{"compound": "[Cr(C₃H₂O₄)(H₂O)₄]+ (solvent: water)", "system": "octahedral, quartet, ligand bound by 2 carboxyl O; ligand, in any protonation state: malonate", "method": "ωB97M-V/SMD//B3LYP-D4 with no outer waters", "Cr–O(carboxy) WBI": 0.51, "Cr–Ow Wiberg bond index (min)": 0.29, "largest Cr–water Wiberg bond order": 0.33}